DFT results

* TiOBr2 [Imm2]: r2SCAN+rVV10 net magnetization 0.00 μ_B/atom